Computed values

We ran r2SCAN on HSE06 geometries on an Os dopant on a Ti site (OsTi) in rutile (TiO2) (charge +2, spin 1, about C2h symmetry, nucleus: O with 1 Os at 1.95 Å and 2 Ti at 2.00 to 2.01 Å, 1.95 Å from the atom with the most spin, mean of 2 alike) and found that its eQV_zz/h at the ¹⁷O nucleus is -3.59 MHz and its spin-up minus spin-down electron count in the atom's Voronoi cell is 0.142 electrons.

We ran LAK on r2SCAN geometries on an O atom (bonded to 3 In; 3.75 Å from the defect) at an O vacancy holding two H (charge +2; as one H on metal and a hydroxyl; the missing O was bonded to 3 In; nearest metals In at 1.9 Å, In at 2.2 Å, In at 2.7 Å, In at 3.1 Å and In at 3.3 Å) in a-InZnO (In:Zn = 5:1) (remark: such values missed their lab check; a learned potential made the glass) and found that its ¹⁷O QCC (C_Q) is 4.39 MHz.

When a vacancy on the N sublattice adjacent to a Mg dopant on a B site (VN–MgB) in zinc-blende BN (charge +1, spin 1/2, about C3v symmetry, nucleus: Mg with 3 N at 1.91 Å, part of the defect, 2.48 Å from the atom with the most spin) is calculated with HSE06 (remark: the isotropic part lacks core polarization), the smallest-magnitude principal value of the ²⁵Mg hyperfine tensor is -43.5 MHz, the intermediate-magnitude principal value of the ²⁵Mg hyperfine tensor is -43.5 MHz and the ²⁵Mg HFC principal component A_ii (largest in magnitude) is -59.0 MHz.

We ran PBEsol on HSE06 geometries on a Cu dopant on a Sn site (CuSn) in cassiterite (SnO2) (spin-3/2 center with charge 0 and roughly C_2v symmetry) (remark: the ground state is unsure) and found that its total spin-up minus spin-down population of the Cu atoms is 0.94 electrons, its total spin-up minus spin-down population of the O atoms is 2.07 electrons and its total spin-up minus spin-down population of the Sn atoms is 0.00 electrons.